| Formula | Method | Ru Hirshfeld charge (first reactant) [e] | Internuclear distance of the reacting C–I bond in the second reactant [Å] | C–I Mayer bond order in the second reactant (reacting bond) | Hirshfeld charge of the reacting C atom in the second reactant [e] |
|---|---|---|---|---|---|
| vapor-phase oxidative addition (OA) step Ru(CO)₃ + CH₃CH₂I → Ru(C₂H₅)I(CO)₃ | ωB97X-D3(BJ) | 0.20 | 2.13 | 1.03 | -0.08 |